ordered Ba0.5Sr0.5Ga (space group C2) by vdW-DF3-opt2 (remark: doubtful: it includes the strain energy of another functional's geometry) → ΔE vs. Cmcm order 3.003 meV atom⁻¹